Simulation summary

At the HSE06 level, a neutral Zn-on-Sn antisite in Nb4ZnSnC2 in P-6m2 (32-atom cell, from the pure elements) (remark: doubtful: it includes the strain energy of another functional's geometry) shows a defect formation energy of -0.4 eV.